{"formula": "BaMnTe2(001) surface", "sg": "Pnma, no. 62", "xc": "r²SCAN+rVV10", "surface energy [J/m²]": 0.51}
{"formula": "La3NTe3", "sg": "Pnma", "case": "(101) surface", "xc": "r²SCAN", "surface energy [J/m²]": 0.35}
{"formula": "W2BeB", "sg": "Amm2", "case": "(111) surface", "xc": "r²SCAN", "surface energy [J/m²]": 3.19}
{"formula": "Ca3RhC4(310) surface", "sg": "C2/m, no. 12", "xc": "r²SCAN", "surface energy [J/m²]": 0.98}
{"formula": "MgHgSnSiP4(211) surface", "sg": "I-4, no. 82", "xc": "r²SCAN", "surface energy [J/m²]": 0.76}
{"formula": "Ba3NiO4(01-15) surface", "sg": "R-3c, no. 167", "xc": "r²SCAN", "remark": "perhaps lowered by a distortion", "surface energy [J/m²]": 0.73}
{"formula": "Sc4GeTe3(010) surface", "sg": "Cmmm, no. 65", "xc": "r²SCAN", "surface energy [J/m²]": 0.53}
{"formula": "PtAlO4(310) surface", "sg": "I41md, no. 109", "xc": "r²SCAN", "surface energy [J/m²]": 1.76}
{"formula": "Ag3SbSe4(120) surface", "sg": "Pmn21, no. 31", "xc": "r²SCAN+rVV10", "surface energy [J/m²]": 0.31}
{"formula": "Cu7Al(111) surface", "sg": "Fm-3m, no. 225", "xc": "r²SCAN", "surface energy [J/m²]": 1.54}
{"formula": "TaMn3(01-11) surface", "sg": "P3m1, no. 156", "xc": "r²SCAN", "surface energy [J/m²]": 2.43}
{"formula": "Cs2WO4(010) surface", "sg": "Pnma, no. 62", "xc": "r²SCAN+rVV10", "surface energy [J/m²]": 0.33}